Calculated properties

Calculations on manganese solute at the Σ11[1-10](113) symmetrical tilt grain boundary in face-centered cubic iridium (solute swapped for an Ir atom 2.3 Å from the plane of the boundary, one per 0.86 nm² of boundary area) with r2SCAN meta-GGA (remark: this method missed its lab check) yield an impurity segregation energy with respect to the substitutional position in bulk Ir (negative = attractive) of 0.01 eV.
Calculations on Mn at the coincidence interface of Ir(111) with O-terminated α-quartz SiO2(0001) (substituting on the most compressed Ir site, one solute atom per 0.83 nm², matched at 13:4 surface cells, rotated by 13.9°, SiO2 strained by -0.4% and -0.4%) with r2SCAN meta-GGA (remark: not checked against measurements; an idealized interface, with no sites tried inside the SiO2; the partner has distorted; a lower, rearranged form isn't counted) yield an impurity segregation energy with respect to the substitutional position in bulk Ir (negative = attractive) of -0.50 eV.